Task: estimate the rev-vdW-DF2 result for the reaction Mo(CH2CHCH2)Cp(CO)2* → Mo(CH2CHCH2)(CO)2* + (Cp)* on Mo(321) precovered with 6.6 CO per nm² (1.67 nm² cell) (remark: this method missed its lab check on clean surfaces' barriers; an adsorbate's ring lies on the surface, and has nearly left its metal; the barrier may be far too high, as the path may not begin at the reactant's lowest pose; the path may rise further; only an estimate, as no saddle converged).
Answer: forward barrier Ea,fwd, referenced to the adsorbed reactant 3.06 eV

Task: estimate the RPBE//rev-vdW-DF2 result for the reaction N2H4* → 2 NH2* on Ru(10-15) precovered with 1.2 dmbd per nm² (1.69 nm² cell, dmbd: 2,3-dimethylbutadiene).
Answer: forward barrier Ea,fwd, referenced to the adsorbed reactant 0.44 eV and transition-state energy relative to the separately adsorbed products 3.06 eV

Q: What does RPBE//rev-vdW-DF2 give for Rh(CH2CHCH2)(CO)2* dissociation into Rh(CH2CHCH2)(CO)* and CO* on Rh(211) with 7.5 preadsorbed NH per nm² (1.07 nm² cell) (remark: the layer rearranges into a higher form than its reference, and a lower one may exist; an earlier saddle may be higher)?
A: The forward barrier Ea,fwd, referenced to the adsorbed reactant is 0.05 eV, the ETS relative to the gas-phase reactant is 0.05 eV and the TS energy shift, covered minus clean surface, gas-referenced is 2.30 eV.

Task: estimate the r2SCAN+rVV10//rev-vdW-DF2 result for the dissociation of adsorbed HCO into adsorbed CO and H on Ir(100) (remark: the same calculation in rev-vdW-DF2 missed its lab check; the saddle is mainly another motion than the bond's breaking).
Answer: forward barrier Ea,fwd, referenced to the adsorbed reactant 0.84 eV

Task: estimate the r2SCAN+rVV10//rev-vdW-DF2 result for CCCHCC* → CCCCC* + H* on I-precovered Al/Co-terminated CoAl(110) (3.3 I/nm²) (0.91 nm² cell) (remark: the same calculation in rev-vdW-DF2 missed its lab check on clean surfaces' barriers; the slab's lower magnetic state isn't used).
Answer: forward barrier Ea,fwd, referenced to the adsorbed reactant 2.30 eV, transition-state energy relative to the separately adsorbed products 1.80 eV and TS energy shift, covered minus clean surface, gas-referenced 1.60 eV

Task: estimate the r2SCAN+rVV10//rev-vdW-DF2 result for the reaction Hf(CH3O)(MeCp)2(CH3)(NH3)* → Hf(CH3O)(MeCp)2(NH3)* + CH3* on Hf/N-terminated HfN(100) (remark: the same calculation in rev-vdW-DF2 missed its lab check).
Answer: forward barrier Ea,fwd, referenced to the adsorbed reactant 1.36 eV

Q: What does r2SCAN+rVV10//rev-vdW-DF2 give for CH2NH2* → CHNH2* + H* on Al/Cu-terminated η2-CuAl(001) (axes b < c < a) (remark: the same calculation in rev-vdW-DF2 missed its lab check; a much lower path may exist)?
A: The forward barrier Ea,fwd, referenced to the adsorbed reactant is 1.86 eV.

Q: What does r2SCAN+rVV10//rev-vdW-DF2 give for the surface reaction CH3CCH_ads → CH3CC_ads + H_ads on RuAl(110), Al/Ru termination (remark: the same calculation in rev-vdW-DF2 missed its lab check; the slab's lower magnetic state isn't used)?
A: The forward barrier Ea,fwd, referenced to the adsorbed reactant is 1.13 eV and the ETS relative to the gas-phase reactant is -2.22 eV.

Task: estimate the rev-vdW-DF2 result for CHOH(ads) → HCO(ads) + H(ads) on Al-terminated NiAl(100) (remark: this method missed its lab check).
Answer: forward barrier Ea,fwd, referenced to the adsorbed reactant 0.45 eV

Task: estimate the RPBE//rev-vdW-DF2 result for the dissociation of adsorbed CH3C(CH2)CH3 into adsorbed CH3C(CH)CH3 and H on Mo/Si-terminated tetragonal MoSi2(110) (remark: the reactant is unbound in this method, so this means little).
Answer: forward barrier Ea,fwd, referenced to the adsorbed reactant 0.61 eV

Q: What does optB88-vdW//rev-vdW-DF2 give for MoI3(ads) → MoI2(ads) + I(ads) on Si-terminated Mo5Si3(110) (remark: the same calculation in rev-vdW-DF2 missed its lab check; close to its periodic image, so may depend on the cell's size; the barrier may be too low, as DFT didn't follow the whole path)?
A: The forward barrier Ea,fwd, referenced to the adsorbed reactant is 0.35 eV.

Task: estimate the rev-vdW-DF2 result for the reaction CH3N(CH3)CH2CHN(CH3)CH3* → CH3N(CH3)CH2CH* + N(CH3)2* on Co/Si-terminated CoSi2(110) (remark: this method missed its lab check).
Answer: forward barrier Ea,fwd, referenced to the adsorbed reactant 0.93 eV

Task: estimate the r2SCAN+rVV10//rev-vdW-DF2 result for CH3CH(CH3)NC(CH2)NCH(CH2)CH2* → CH3C(CH3)NC(CH2)NCH(CH2)CH2* + H* on the Ni/Si-terminated NiSi(010) surface (lattice parameters b < a < c) (remark: the same calculation in rev-vdW-DF2 missed its lab check).
Answer: forward barrier Ea,fwd, referenced to the adsorbed reactant 1.07 eV

Task: estimate the optB88-vdW//rev-vdW-DF2 result for the decomposition CHCC* → CH* + C2* on θ-CuAl2(101) with Al/Cu termination (remark: the same calculation in rev-vdW-DF2 missed its lab check; the surface itself rearranges).
Answer: forward barrier Ea,fwd, referenced to the adsorbed reactant 1.37 eV